Compound  System  Method  Remark  Result
neutral aqueous hydrolysis of Si(OH)3–OSi(OSiH3)3 (a cluster mimicking SiO2) at the Si–O bond  3 additional explicit water molecules, pure water, associative mechanism  r2SCAN-D4/SMD//B3LYP-D4  this method missed its lab check; the change with temperature is unreliable  log10 k (Eyring, per bond, k in s⁻¹, 80 °C, pure water) 0.7; log10 k (Eyring, per bond, k in s⁻¹, 160 °C, pure water) 1.2
aqueous-phase scission of the titanium–oxygen bond in TiF3-OTi(OH)3 (a molecular model for TiO2) by the HF2⁻ ion  3 extra explicit H2O, [etchant] = 1 M, incoming ligand coordinates to the metal first  r2SCAN-D4/SMD//B3LYP-D4  this method missed its lab check; the change with temperature is unreliable; the metal has fewer neighbors than in many solids, so may react far more easily than its film; the metal may hold too few waters; ωB97M-V's barriers on metals are below measured ones; forms with a further bridge, which can be much lower, were left out  log10 of the pseudo-first-order Eyring rate constant per bond in s⁻¹ at 80 °C and 1 mol/L etchant 3.7
aqueous-phase oxidation of Si(OH)F2-CH2SiH3 at its Si-C bond by ethaneperoxoic acid (cluster model of either SiC or SiCO)  3 additional explicit water molecules, 1 M etchant, stepwise oxidation  PBE0-D3(BJ)/SMD//B3LYP-D4  this method missed its lab check; the change with temperature is unreliable  log10 of the pseudo-first-order Eyring rate constant per bond in s⁻¹ at 80 °C and 1 mol/L etchant -5.5
aqueous cleavage of the Hf-O bond of Hf(OH)3-OAl(OH)2(H2O) (a cluster model of doped or mixed HfO2) by water  model with 3 extra explicit waters, bond hydrolysis in pure water  r2SCAN-D4/SMD//B3LYP-D4  this method missed its lab check; the change with temperature is unreliable; the metal has fewer neighbors than in many solids, so may react far more easily than its film; the metal may hold too few waters; ωB97M-V's barriers on metals are below measured ones; forms with a further bridge, which can be much lower, were left out  log10 k (Eyring, per bond, k in s⁻¹, 80 °C, pure water) 5.1; log10 k (Eyring, per bond, k in s⁻¹, 160 °C, pure water) 6.2
H3PO4-induced cleavage of the In-O bond in the In(OH)2(H2O)-OZn(OH)(H2O)2 cluster model of an In, Ga, Zn or Sn oxide (e.g. IGZO or ITO), in aqueous solution  3 extra explicit H2O, [etchant] = 1 M, incoming ligand coordinates to the metal first  PBE0-D3(BJ)/SMD//B3LYP-D4  this method missed its lab check; the change with temperature is unreliable; the metal has fewer neighbors than in many solids, so may react far more easily than its film; the metal may hold too few waters; ωB97M-V's barriers on metals are below measured ones; forms with a further bridge, which can be much lower, were left out  log10 of the pseudo-first-order Eyring rate constant per bond in s⁻¹ at 80 °C and 1 mol/L etchant 8.6; log10 of the pseudo-first-order Eyring rate constant per bond in s⁻¹ at 160 °C and 1 mol/L etchant 9.4
SiH3-H + ClO⁻ reaction (Si–H oxidation in water)  3 additional explicit water molecules, 1 M etchant, stepwise oxidation  DLPNO-CCSD(T)/CBS//B3LYP-D4 plus ωB97M-V/SMD solvation  this method missed its lab check; the change with temperature is unreliable; only the oxidant's O transfer was searched, and its Cl transfer may be much faster  log10 of the pseudo-first-order Eyring rate constant per bond in s⁻¹ at 80 °C and 1 mol/L etchant -1.5
aqueous reaction in which HO2⁻, keeping its O-O bond, cleaves the Ti-N bond of TiF3-NH2, modelling the oxidized surface of a nitride of Ti  3 extra explicit H2O, [etchant] = 1 M, incoming ligand coordinates to the metal first  r2SCAN-D4/SMD//B3LYP-D4  this method missed its lab check; the change with temperature is unreliable; the metal has fewer neighbors than in many solids, so may react far more easily than its film; the metal may hold too few waters; ωB97M-V's barriers on metals are below measured ones  log10 of the pseudo-first-order Eyring rate constant per bond in s⁻¹ at 80 °C and 1 mol/L etchant 8.2
the aqueous cleavage of the Si-O bond of Si(OH)2F-OSi(OH)3 (a cluster model of SiO2) by HF2⁻  1 further explicit water, etchant at 1 mol/L, associative path  LC-ωPBE-D3(BJ)/SMD//B3LYP-D4  this method missed its lab check; the change with temperature is unreliable; with so few waters the barrier may be far off  log10 of the pseudo-first-order Eyring rate constant per bond in s⁻¹ at 80 °C and 1 mol/L etchant 5.5